Simulation summary

transition-state theory with Eckart tunneling on CCSD(T)//ωB97X-D3(BJ) run on the gas-phase protolysis Al(CH3)3 + (CH3)2NNH2 → Al(CH3N(CH3)NH)(CH3)2 + CH4 (remark: the same calculation in ωB97M-V missed its lab check on rates) finished: log10 of the rate constant in cm³ molecule⁻¹ s⁻¹ (100 °C, high-pressure limit) = -17.0, log10 of the rate constant in cm³ molecule⁻¹ s⁻¹ (200 °C, high-pressure limit) = -16.6, log10 of the rate constant in cm³ molecule⁻¹ s⁻¹ (300 °C, high-pressure limit) = -16.3, log10 of the rate constant in cm³ molecule⁻¹ s⁻¹ (400 °C, high-pressure limit) = -16.1
transition-state theory with Eckart tunneling on r2SCAN-D4//ωB97X-D3(BJ) run on homogeneous gas-phase protolytic reaction between SiBr(OH)3 and H2O producing Si(OH)4 and HBr (remark: the same calculation in ωB97M-V missed its lab check on rates) finished: log10 of the rate constant in cm³ molecule⁻¹ s⁻¹ (100 °C, high-pressure limit) = -20.8, log10 of the rate constant in cm³ molecule⁻¹ s⁻¹ (200 °C, high-pressure limit) = -19.4, log10 of the rate constant in cm³ molecule⁻¹ s⁻¹ (300 °C, high-pressure limit) = -18.5, log10 of the rate constant in cm³ molecule⁻¹ s⁻¹ (400 °C, high-pressure limit) = -17.8
transition-state theory with Eckart tunneling on PW6B95-D3(BJ)//ωB97X-D3(BJ) run on formation of IrH2(CH3)(PF3)3 from IrH(PF3)3 and CH4 by gas-phase oxidative addition (remark: the same calculation in ωB97M-V missed its lab check on rates; may be far slower at low pressure) finished: log10 of the rate constant in cm³ molecule⁻¹ s⁻¹ (100 °C, high-pressure limit) = -22.6, log10 of the rate constant in cm³ molecule⁻¹ s⁻¹ (200 °C, high-pressure limit) = -20.7, log10 of the rate constant in cm³ molecule⁻¹ s⁻¹ (300 °C, high-pressure limit) = -19.4, log10 of the rate constant in cm³ molecule⁻¹ s⁻¹ (400 °C, high-pressure limit) = -18.4
transition-state theory with Eckart tunneling on PBE0-D3(BJ)//ωB97X-D3(BJ) run on homogeneous gas-phase protolytic reaction between SiH2I2 and CH3CH(CH3)OH producing SiHI2OCH(CH3)2 and H2 (remark: the same calculation in ωB97M-V missed its lab check on rates) finished: log10 of the rate constant in cm³ molecule⁻¹ s⁻¹ (100 °C, high-pressure limit) = -28.8, log10 of the rate constant in cm³ molecule⁻¹ s⁻¹ (200 °C, high-pressure limit) = -26.2, log10 of the rate constant in cm³ molecule⁻¹ s⁻¹ (300 °C, high-pressure limit) = -24.4, log10 of the rate constant in cm³ molecule⁻¹ s⁻¹ (400 °C, high-pressure limit) = -23.1
transition-state theory with Eckart tunneling on r2SCAN-D4//ωB97X-D3(BJ) run on the gas-phase protolysis Ti(CH3)2Cp2 + HCOOH → Ti(HCOO)(CH3)Cp2 + CH4 (remark: the same calculation in ωB97M-V missed its lab check on rates) finished: log10 of the rate constant in cm³ molecule⁻¹ s⁻¹ (100 °C, high-pressure limit) = -17.6, log10 of the rate constant in cm³ molecule⁻¹ s⁻¹ (200 °C, high-pressure limit) = -17.1, log10 of the rate constant in cm³ molecule⁻¹ s⁻¹ (300 °C, high-pressure limit) = -16.8, log10 of the rate constant in cm³ molecule⁻¹ s⁻¹ (400 °C, high-pressure limit) = -16.5
transition-state theory with Eckart tunneling on PBE0-D3(BJ)//ωB97X-D3(BJ) run on gas-phase reaction CoCp(CO)2 + SiF(OSiH3)3 → CoF(CO)2 + Si(OSiH3)3(cyclo[CHCHCHCHCH]), second reactant: a molecular model of a fluoride; surface modeled: silica (remark: not checked against measurements; another of the model's groups binds in the highest saddle, which may lie too low; needs a change of spin, so may be far slower; another path, which needs no crossing of spins, may set the rate) finished: log10 of the rate constant in cm³ molecule⁻¹ s⁻¹ (100 °C, triplet path, high-pressure limit) = -38.7, log10 of the rate constant in cm³ molecule⁻¹ s⁻¹ (200 °C, triplet path, high-pressure limit) = -33.9, log10 of the rate constant in cm³ molecule⁻¹ s⁻¹ (300 °C, triplet path, high-pressure limit) = -30.7, log10 of the rate constant in cm³ molecule⁻¹ s⁻¹ (400 °C, triplet path, high-pressure limit) = -28.5
transition-state theory with Eckart tunneling on r2SCAN-D4//ωB97X-D3(BJ) run on the gas-phase protolysis NbCp(CO)4 + HCOOH → Nb(HCOO)(CO)4 + CpH (remark: the same calculation in ωB97M-V missed its lab check on rates) finished: log10 of the rate constant in cm³ molecule⁻¹ s⁻¹ (100 °C, high-pressure limit) = -31.8, log10 of the rate constant in cm³ molecule⁻¹ s⁻¹ (200 °C, high-pressure limit) = -28.4, log10 of the rate constant in cm³ molecule⁻¹ s⁻¹ (300 °C, high-pressure limit) = -26.1, log10 of the rate constant in cm³ molecule⁻¹ s⁻¹ (400 °C, high-pressure limit) = -24.4
transition-state theory with Eckart tunneling on PW6B95-D3(BJ)//ωB97X-D3(BJ) run on the gas-phase ligand exchange Co(acac)2 + SiH(CH3)3 → CoH(acac) + Si(CH3)3(OC(CH3)(CHC(CH3)(O))), acac: acetylacetonate (remark: not checked against measurements) finished: log10 of the rate constant in cm³ molecule⁻¹ s⁻¹ (100 °C, high-pressure limit) = -27.9, log10 of the rate constant in cm³ molecule⁻¹ s⁻¹ (200 °C, high-pressure limit) = -25.2, log10 of the rate constant in cm³ molecule⁻¹ s⁻¹ (300 °C, high-pressure limit) = -23.5, log10 of the rate constant in cm³ molecule⁻¹ s⁻¹ (400 °C, high-pressure limit) = -22.2
transition-state theory with Eckart tunneling on PW6B95-D3(BJ)//ωB97X-D3(BJ) run on gas-phase protolysis MoCp2Cl2 + CH3OH → Mo(CH3O)CpCl2 + CpH (remark: the same calculation in ωB97M-V missed its lab check on rates; needs a change of spin, so may be far slower; another path, which needs no crossing of spins, may set the rate) finished: log10 of the rate constant in cm³ molecule⁻¹ s⁻¹ (100 °C, triplet path, high-pressure limit) = -30.0, log10 of the rate constant in cm³ molecule⁻¹ s⁻¹ (200 °C, triplet path, high-pressure limit) = -26.7, log10 of the rate constant in cm³ molecule⁻¹ s⁻¹ (300 °C, triplet path, high-pressure limit) = -24.5, log10 of the rate constant in cm³ molecule⁻¹ s⁻¹ (400 °C, triplet path, high-pressure limit) = -22.9
transition-state theory with Eckart tunneling on r2SCAN-D4//ωB97X-D3(BJ) run on gas-phase protolysis Mo((CH3)3CN)2Cl2 + N2H4 → Mo((CH3)3CN)2(NH2NH)Cl + HCl (remark: the same calculation in ωB97M-V missed its lab check on rates) finished: log10 of the rate constant in cm³ molecule⁻¹ s⁻¹ (100 °C, high-pressure limit) = -18.0, log10 of the rate constant in cm³ molecule⁻¹ s⁻¹ (200 °C, high-pressure limit) = -17.2, log10 of the rate constant in cm³ molecule⁻¹ s⁻¹ (300 °C, high-pressure limit) = -16.7, log10 of the rate constant in cm³ molecule⁻¹ s⁻¹ (400 °C, high-pressure limit) = -16.3
transition-state theory with Eckart tunneling on PBE0-D3(BJ)//ωB97X-D3(BJ) run on the gas-phase oxidative addition Rh(hfac)(CO)2 + N2H4 → Rh(hfac)(NH2)2(CO)2, hfac: hexafluoroacetylacetonate (remark: the same calculation in ωB97M-V missed its lab check on rates; spin-contaminated; may be far slower at low pressure) finished: log10 of the rate constant in cm³ molecule⁻¹ s⁻¹ (100 °C, high-pressure limit) = -41.1, log10 of the rate constant in cm³ molecule⁻¹ s⁻¹ (200 °C, high-pressure limit) = -35.4, log10 of the rate constant in cm³ molecule⁻¹ s⁻¹ (300 °C, high-pressure limit) = -31.7, log10 of the rate constant in cm³ molecule⁻¹ s⁻¹ (400 °C, high-pressure limit) = -29.0
transition-state theory with Eckart tunneling on PBE0-D3(BJ)//ωB97X-D3(BJ) run on the gas-phase abstraction MoH2(EtCp)2 + NH2 → MoH(EtCp)2 + NH3 (remark: not checked against measurements; overstated, as the saddle lies below the reactants) finished: log10 of the rate constant in cm³ molecule⁻¹ s⁻¹ (100 °C, high-pressure limit) = -11.5, log10 of the rate constant in cm³ molecule⁻¹ s⁻¹ (200 °C, high-pressure limit) = -11.8, log10 of the rate constant in cm³ molecule⁻¹ s⁻¹ (300 °C, high-pressure limit) = -12.0, log10 of the rate constant in cm³ molecule⁻¹ s⁻¹ (400 °C, high-pressure limit) = -12.1
transition-state theory with Eckart tunneling on PBE0-D3(BJ)//ωB97X-D3(BJ) run on the gas-phase reaction Hf(MeCp)2(CH3)2 + cyclo[NHSiH2NHSiH2] → Hf(NHSiH2NHSiH2CH3)(MeCp)2(CH3), second reactant: a molecular model of a silazane ring of two Si; surface modeled: silicon nitride (remark: not checked against measurements; a structure keeps a stray imaginary mode) finished: log10 of the rate constant in cm³ molecule⁻¹ s⁻¹ (100 °C, high-pressure limit) = -24.0, log10 of the rate constant in cm³ molecule⁻¹ s⁻¹ (200 °C, high-pressure limit) = -22.7, log10 of the rate constant in cm³ molecule⁻¹ s⁻¹ (300 °C, high-pressure limit) = -21.7, log10 of the rate constant in cm³ molecule⁻¹ s⁻¹ (400 °C, high-pressure limit) = -21.1
transition-state theory with Eckart tunneling on ωB97M-V//ωB97X-D3(BJ) run on gas-phase reaction Mo(N(CH3)2)4 + Si(NH2)4 → Mo(NHSi(NH2)3)(N(CH3)2)3 + HN(CH3)2, second reactant: a molecular model of an amino group; surface modeled: silicon nitride (remark: not checked against measurements; another of the model's groups binds in the highest saddle, which may lie too low) finished: log10 of the rate constant in cm³ molecule⁻¹ s⁻¹ (100 °C, high-pressure limit) = -20.1, log10 of the rate constant in cm³ molecule⁻¹ s⁻¹ (200 °C, high-pressure limit) = -19.3, log10 of the rate constant in cm³ molecule⁻¹ s⁻¹ (300 °C, high-pressure limit) = -18.7, log10 of the rate constant in cm³ molecule⁻¹ s⁻¹ (400 °C, high-pressure limit) = -18.3
transition-state theory with Eckart tunneling on PW6B95-D3(BJ)//ωB97X-D3(BJ) run on gas-phase protolysis Ni(CH2CHCH2)Cp + PH3 → Ni(PH2)Cp + CH3CHCH2 (remark: the same calculation in ωB97M-V missed its lab check on rates; needs a change of spin, so may be far slower) finished: log10 of the rate constant in cm³ molecule⁻¹ s⁻¹ (100 °C, singlet path, high-pressure limit) = -23.7, log10 of the rate constant in cm³ molecule⁻¹ s⁻¹ (200 °C, singlet path, high-pressure limit) = -21.7, log10 of the rate constant in cm³ molecule⁻¹ s⁻¹ (300 °C, singlet path, high-pressure limit) = -20.3, log10 of the rate constant in cm³ molecule⁻¹ s⁻¹ (400 °C, singlet path, high-pressure limit) = -19.2
transition-state theory with Eckart tunneling on PW6B95-D3(BJ)//ωB97X-D3(BJ) run on the gas-phase reaction Hf(CH3CH(CH3)O)4 + SiH3NHSiH3 → Hf(CH3CH(CH3)O)3(N(SiH3)2) + CH3CH(CH3)OH, second reactant: a molecular model of an imide bridge; surface modeled: silicon nitride (remark: not checked against measurements; overstated, as the saddle lies below the reactants) finished: log10 of the rate constant in cm³ molecule⁻¹ s⁻¹ (100 °C, high-pressure limit) = -18.4, log10 of the rate constant in cm³ molecule⁻¹ s⁻¹ (200 °C, high-pressure limit) = -18.2, log10 of the rate constant in cm³ molecule⁻¹ s⁻¹ (300 °C, high-pressure limit) = -18.0, log10 of the rate constant in cm³ molecule⁻¹ s⁻¹ (400 °C, high-pressure limit) = -17.9
transition-state theory with Eckart tunneling on r2SCAN-D4//ωB97X-D3(BJ) run on gas-phase protolysis TaH3Cp2 + CH3OH → TaH2(CH3O)Cp2 + H2 (remark: the same calculation in ωB97M-V missed its lab check on rates) finished: log10 of the rate constant in cm³ molecule⁻¹ s⁻¹ (100 °C, high-pressure limit) = -29.8, log10 of the rate constant in cm³ molecule⁻¹ s⁻¹ (200 °C, high-pressure limit) = -26.5, log10 of the rate constant in cm³ molecule⁻¹ s⁻¹ (300 °C, high-pressure limit) = -24.3, log10 of the rate constant in cm³ molecule⁻¹ s⁻¹ (400 °C, high-pressure limit) = -22.8
transition-state theory with Eckart tunneling on ωB97M-V//ωB97X-D3(BJ) run on homogeneous gas-phase protolytic reaction between HfI4 and PH3 producing Hf(PH2)I3 and HI (remark: this method missed its lab check on rates) finished: log10 of the rate constant in cm³ molecule⁻¹ s⁻¹ (100 °C, high-pressure limit) = -33.0, log10 of the rate constant in cm³ molecule⁻¹ s⁻¹ (200 °C, high-pressure limit) = -28.7, log10 of the rate constant in cm³ molecule⁻¹ s⁻¹ (300 °C, high-pressure limit) = -25.8, log10 of the rate constant in cm³ molecule⁻¹ s⁻¹ (400 °C, high-pressure limit) = -23.8
transition-state theory with Eckart tunneling on PBE0-D3(BJ)//ωB97X-D3(BJ) run on the gas-phase ligand exchange TaBr5 + GeH4 → TaHBr4 + GeH3Br (remark: not checked against measurements) finished: log10 of the rate constant in cm³ molecule⁻¹ s⁻¹ (100 °C, high-pressure limit) = -24.0, log10 of the rate constant in cm³ molecule⁻¹ s⁻¹ (200 °C, high-pressure limit) = -21.8, log10 of the rate constant in cm³ molecule⁻¹ s⁻¹ (300 °C, high-pressure limit) = -20.2, log10 of the rate constant in cm³ molecule⁻¹ s⁻¹ (400 °C, high-pressure limit) = -19.2
transition-state theory with Eckart tunneling on r2SCAN-D4//ωB97X-D3(BJ) run on exchange reaction Al(C2H5)(CH3)Cl(g) + Zn(C2H5)2(g) → Al(C2H5)2Cl(g) + Zn(C2H5)(CH3)(g) (remark: not checked against measurements; overstated, as the saddle lies below the reactants) finished: log10 of the rate constant in cm³ molecule⁻¹ s⁻¹ (100 °C, high-pressure limit) = -9.9, log10 of the rate constant in cm³ molecule⁻¹ s⁻¹ (200 °C, high-pressure limit) = -10.2, log10 of the rate constant in cm³ molecule⁻¹ s⁻¹ (300 °C, high-pressure limit) = -11.0, log10 of the rate constant in cm³ molecule⁻¹ s⁻¹ (400 °C, high-pressure limit) = -11.7
transition-state theory with Eckart tunneling on PBE0-D3(BJ)//ωB97X-D3(BJ) run on abstraction Nb(CH3O)5(g) + OH(g) → Nb(CH3O)4(HCHO)(g) + H2O(g) (remark: not checked against measurements; in ωB97M-V at 300 °C it's limited by collisions, so only an upper bound; overstated, as the saddle lies below the reactants) finished: log10 of the rate constant in cm³ molecule⁻¹ s⁻¹ (100 °C, high-pressure limit) = -9.3, log10 of the rate constant in cm³ molecule⁻¹ s⁻¹ (200 °C, high-pressure limit) = -9.2, log10 of the rate constant in cm³ molecule⁻¹ s⁻¹ (300 °C, high-pressure limit) = -9.2, log10 of the rate constant in cm³ molecule⁻¹ s⁻¹ (400 °C, high-pressure limit) = -9.2
transition-state theory with Eckart tunneling on r2SCAN-D4//ωB97X-D3(BJ) run on homogeneous gas-phase protolytic reaction between NbF5 and HBr producing NbBrF4 and HF (remark: the same calculation in ωB97M-V missed its lab check on rates) finished: log10 of the rate constant in cm³ molecule⁻¹ s⁻¹ (100 °C, high-pressure limit) = -16.1, log10 of the rate constant in cm³ molecule⁻¹ s⁻¹ (200 °C, high-pressure limit) = -15.4, log10 of the rate constant in cm³ molecule⁻¹ s⁻¹ (300 °C, high-pressure limit) = -14.9, log10 of the rate constant in cm³ molecule⁻¹ s⁻¹ (400 °C, high-pressure limit) = -14.6
transition-state theory with Eckart tunneling on PW6B95-D3(BJ)//ωB97X-D3(BJ) run on abstraction Ru(CH2CHCHCH2)(PhEt)(g) + NH2(g) → Ru(cyclo[C(CH2CH2)CHCHCHCHCH])(CH2CHCHCH2)(g) + NH3(g), PhEt: ethylbenzene (remark: not checked against measurements) finished: log10 of the rate constant in cm³ molecule⁻¹ s⁻¹ (100 °C, high-pressure limit) = -16.5, log10 of the rate constant in cm³ molecule⁻¹ s⁻¹ (200 °C, high-pressure limit) = -16.1, log10 of the rate constant in cm³ molecule⁻¹ s⁻¹ (300 °C, high-pressure limit) = -15.7, log10 of the rate constant in cm³ molecule⁻¹ s⁻¹ (400 °C, high-pressure limit) = -15.4
transition-state theory with Eckart tunneling on ωB97M-V//ωB97X-D3(BJ) run on gas-phase protolysis RuCp2 + HBr → RuCpBr + CpH (remark: this method missed its lab check on rates) finished: log10 of the rate constant in cm³ molecule⁻¹ s⁻¹ (100 °C, high-pressure limit) = -32.0, log10 of the rate constant in cm³ molecule⁻¹ s⁻¹ (200 °C, high-pressure limit) = -27.8, log10 of the rate constant in cm³ molecule⁻¹ s⁻¹ (300 °C, high-pressure limit) = -25.1, log10 of the rate constant in cm³ molecule⁻¹ s⁻¹ (400 °C, high-pressure limit) = -23.2
transition-state theory with Eckart tunneling on PBE0-D3(BJ)//ωB97X-D3(BJ) run on the gas-phase protolysis SnH2Cl2 + H2 → SnH3Cl + HCl (remark: the same calculation in ωB97M-V missed its lab check on rates) finished: log10 of the rate constant in cm³ molecule⁻¹ s⁻¹ (100 °C, high-pressure limit) = -34.0, log10 of the rate constant in cm³ molecule⁻¹ s⁻¹ (200 °C, high-pressure limit) = -29.3, log10 of the rate constant in cm³ molecule⁻¹ s⁻¹ (300 °C, high-pressure limit) = -26.2, log10 of the rate constant in cm³ molecule⁻¹ s⁻¹ (400 °C, high-pressure limit) = -24.0
transition-state theory with Eckart tunneling on PW6B95-D3(BJ)//ωB97X-D3(BJ) run on the gas-phase oxidative addition NiCl2 + CH3CH2I → Ni(C2H5)Cl2I (remark: the same calculation in ωB97M-V missed its lab check on rates; may be far slower at low pressure; backside and radical paths weren't searched) finished: log10 of the rate constant in cm³ molecule⁻¹ s⁻¹ (100 °C, high-pressure limit) = -26.5, log10 of the rate constant in cm³ molecule⁻¹ s⁻¹ (200 °C, high-pressure limit) = -23.7, log10 of the rate constant in cm³ molecule⁻¹ s⁻¹ (300 °C, high-pressure limit) = -21.9, log10 of the rate constant in cm³ molecule⁻¹ s⁻¹ (400 °C, high-pressure limit) = -20.6
transition-state theory with Eckart tunneling on ωB97M-V//ωB97X-D3(BJ) run on gas-phase oxidative addition Ir(hfac)(CO)2 + SiH4 -> IrH(SiH3)(hfac)(CO)2 (hfac = hexafluoroacetylacetonate), hfac: hexafluoroacetylacetonate (remark: this method missed its lab check on rates; may be far slower at low pressure) finished: log10 of the rate constant in cm³ molecule⁻¹ s⁻¹ (100 °C, high-pressure limit) = -20.6, log10 of the rate constant in cm³ molecule⁻¹ s⁻¹ (200 °C, high-pressure limit) = -19.0, log10 of the rate constant in cm³ molecule⁻¹ s⁻¹ (300 °C, high-pressure limit) = -18.0, log10 of the rate constant in cm³ molecule⁻¹ s⁻¹ (400 °C, high-pressure limit) = -17.2
transition-state theory with Eckart tunneling on PW6B95-D3(BJ)//ωB97X-D3(BJ) run on gas-phase protolysis Ni(Me-amd)2 + HCOOH → Ni(Me-amd)(HCOO) + HMe-amd, HMe-amd: N,N'-dimethylacetamidine, Me-amd: N,N'-dimethylacetamidinate (remark: the same calculation in ωB97M-V missed its lab check on rates; spin-contaminated; overstated, as the saddle lies below the reactants) finished: log10 of the rate constant in cm³ molecule⁻¹ s⁻¹ (100 °C, high-pressure limit) = -10.5, log10 of the rate constant in cm³ molecule⁻¹ s⁻¹ (200 °C, high-pressure limit) = -11.4, log10 of the rate constant in cm³ molecule⁻¹ s⁻¹ (300 °C, high-pressure limit) = -11.9, log10 of the rate constant in cm³ molecule⁻¹ s⁻¹ (400 °C, high-pressure limit) = -12.3
transition-state theory with Eckart tunneling on PW6B95-D3(BJ)//ωB97X-D3(BJ) run on gas-phase oxygen transfer Cu(hfac) + N2O → CuO(hfac) + N2, hfac: hexafluoroacetylacetonate (remark: the same calculation in ωB97M-V missed its lab check on rates; spin-contaminated; part of the path wasn't followed, so the barrier may be higher; needs a change of spin, so may be far slower; a far lower saddle may exist) finished: log10 of the rate constant in cm³ molecule⁻¹ s⁻¹ (100 °C, singlet path, high-pressure limit) = -25.8, log10 of the rate constant in cm³ molecule⁻¹ s⁻¹ (200 °C, singlet path, high-pressure limit) = -23.1, log10 of the rate constant in cm³ molecule⁻¹ s⁻¹ (300 °C, singlet path, high-pressure limit) = -21.2, log10 of the rate constant in cm³ molecule⁻¹ s⁻¹ (400 °C, singlet path, high-pressure limit) = -19.9
transition-state theory with Eckart tunneling on ωB97M-V//ωB97X-D3(BJ) run on exchange reaction SiH2ClCH3(g) + AlH3(g) → SiH3Cl(g) + AlH2(CH3)(g) (remark: not checked against measurements) finished: log10 of the rate constant in cm³ molecule⁻¹ s⁻¹ (100 °C, high-pressure limit) = -25.8, log10 of the rate constant in cm³ molecule⁻¹ s⁻¹ (200 °C, high-pressure limit) = -23.3, log10 of the rate constant in cm³ molecule⁻¹ s⁻¹ (300 °C, high-pressure limit) = -21.6, log10 of the rate constant in cm³ molecule⁻¹ s⁻¹ (400 °C, high-pressure limit) = -20.4
transition-state theory with Eckart tunneling on r2SCAN-D4//ωB97X-D3(BJ) run on the gas-phase insertion SiCl4 + GeH2 → GeH2ClSiCl3 (remark: the same calculation in ωB97M-V missed its lab check on rates; may be far slower at low pressure) finished: log10 of the rate constant in cm³ molecule⁻¹ s⁻¹ (100 °C, high-pressure limit) = -13.1, log10 of the rate constant in cm³ molecule⁻¹ s⁻¹ (200 °C, high-pressure limit) = -13.2, log10 of the rate constant in cm³ molecule⁻¹ s⁻¹ (300 °C, high-pressure limit) = -13.2, log10 of the rate constant in cm³ molecule⁻¹ s⁻¹ (400 °C, high-pressure limit) = -13.2
transition-state theory with Eckart tunneling on PW6B95-D3(BJ)//ωB97X-D3(BJ) run on reaction of Co(acac)2 with SiH2Cl2 in the gas phase to give Co(acac)Cl and SiH2ClOC(CH3)(CHC(CH3)(O)), acac: acetylacetonate (remark: not checked against measurements) finished: log10 of the rate constant in cm³ molecule⁻¹ s⁻¹ (100 °C, high-pressure limit) = -18.7, log10 of the rate constant in cm³ molecule⁻¹ s⁻¹ (200 °C, high-pressure limit) = -18.0, log10 of the rate constant in cm³ molecule⁻¹ s⁻¹ (300 °C, high-pressure limit) = -17.5, log10 of the rate constant in cm³ molecule⁻¹ s⁻¹ (400 °C, high-pressure limit) = -17.2